Simulation summary

Q: What does rSCAN give for a neutral Ag-on-S antisite (site 2 of 3) in La3AgGeS7 (space group P63) (24-atom cell, from the pure elements) (remark: doubtful: it includes the strain energy of another functional's geometry)?
A: The formation energy is 4.36 eV.